Compound  Case  Method  Remark  Result
an N vacancy near the interface of h-BN on monolayer WSe2  1.9 Å into the h-BN from interface 1  TASK  one site in one model; one charge is only metastable; includes a wider rearrangement of the stack; the same calculation in HSE06 missed its lab check  trap level Et(+1/0) measured from EV of the WSe2 monolayer 1.66 eV
missing W atom near the interface between an amorphous HfO2 overlayer and monolayer WSe2  3.2 Å into the monolayer WSe2 from interface 1, at a site bonded to 6 Se  TASK  one site in one model; the carrier is trapped on other atoms nearby; the defect moves or rebonds away from this site; the same calculation in HSE06 missed its lab check  trap level Et(+2/+1) measured from EV of the WSe2 monolayer 0.31 eV; trap level Et(+1/-1) measured from EV of the WSe2 monolayer 0.31 eV